## CuTiZr in P4/mmm
r2SCAN meta-GGA results
C11: 192 GPa
C12: 70.1 GPa
C13: 103 GPa
C33: 161 GPa
C44: 72.1 GPa
C66: 44.5 GPa

## Nb2BaO4 in Pbcm
r2SCAN meta-GGA results
C11: 321 GPa
C12: 59.6 GPa
C13: 108 GPa
C22: 309 GPa
C23: 52.3 GPa
C33: 315 GPa